First-principles data

[r2SCAN+D4] glaserite-type Rb3LuP2O8, neutral P monovacancy, 42-atom cell: net spin magnetisation per cell = 1 Bohr magnetons, maximum site-projected spin moment = 0.464 Bohr magnetons
[HSE06] monoclinic La3NTeSe in No. 11, (110) slab, 3.8 Å film (remark: doubtful: it includes the strain energy of another functional's geometry): γ_surf = 0.65 J m-2
[PET-OMAD-S (machine-learned potential)] orthorhombic ordered AlP0.25As0.5Sb0.25 in No. 38, Te dopant on an As site, 1 in 12: substitution energy = 0.14 eV
[r2SCAN] monoclinic RhNi3Cu3 in No. 8: magnetic moment = 0.38 μ_B/atom
[r2SCAN] orthorhombic Hf2AlSi2 in No. 71, (100) slab, 3.8 Å film (remark: doubtful: the cells may differ in a second way, such as a distortion that only some of them made, so their differences needn't come from the stated change): N(E) within ~0.2 eV of E_F = 0.658 states/eV per atom
[OFR2] rhombohedral Ge7Si6C3 in No. 160, As dopant on a Ge site (site 1 of 7), 4.76% As: N(E) within ~0.4 eV of E_F = 0.171 states/eV per atom
[SevenNet-l3i5 (machine-learned potential)] tetragonal RuPtNiAl3 in No. 99, neutral Ni-on-Pt antisite, 24-atom cell, from the pure elements: defect formation energy = 0.82 eV
[r2SCAN-L] monoclinic V4Rh in No. 12 (remark: doubtful: it includes the strain energy of another functional's geometry): ΔH_f = -0.21 eV/atom
[r2SCAN] rhombohedral Ga6AlN7 in No. 160, Si dopant on a N site (site 1 of 7), 4.76% Si (remark: doubtful: the moment doesn't fit the electron count, so bands are partly filled on this k-mesh): net spin magnetisation per cell = 0.750 Bohr magnetons, maximum site-projected spin moment = 0.168 Bohr magnetons
[r2SCAN] TiRh3 in Pm-3m, Fe substituting for Ti, 1 in 8: cell parameter a = 3.816 Å, average nearest-neighbor distance at the 12-coordinate dopant site = 2.683 Å, per-atom volume change ΔV/V_0 = -0.381 %
[PBEsol] rhombohedral Ba2RuAlO6 in No. 166, neutral Ba monovacancy (site 1 of 2), 40-atom cell (remark: not the ground state; doubtful: two programs disagree under PBEsol): net spin magnetisation per cell = 6.056 Bohr magnetons
[r2SCAN] trigonal Zr3W3Al2C4 in No. 164, neutral Al monovacancy, 48-atom cell, from the pure elements: defect formation energy = 2.91 eV
[PBEsol] Mg3IrCu2 in P-3m1, neutral Ir vacancy, 48-atom cell, from the pure elements: defect formation energy = 0.68 eV
[r2SCAN+D3(BJ)] rhombohedral CsTcCl6 in No. 166, Rb dopant on a Cs site, 1 in 4 (remark: doubtful: the average over energy may be far from the value at the Fermi level itself, and can even change the other way): N(E) within ~0.4 eV of E_F = 0.874 states/eV per atom
[r2SCAN+D3(BJ)-ATM+SOC] rhombohedral Sc4Ir2Rh in No. 166: ΔH_f = -1.01 eV/atom
[PBEsol] BaSrSbCl in R3m: V/N = 35.7 Å³ per atom